DFT results

Q: What does phonons alone in PBEsol, at 300 K give for TcRh2 (R-3m)?
A: The electron mean free path λ (300 K) is 5.7 nm.

Task: estimate the r²SCAN result for Mo₄C₂H (Fd3̄m, #227).
Answer: 1/α at 30.4 nm (TDDFT) 8.3 nm, 1/α at 58.4 nm (TDDFT) 6.7 nm, TDDFT reflectance at 30.4 nm 2.05 % and TDDFT reflectance at 58.4 nm 25.8 %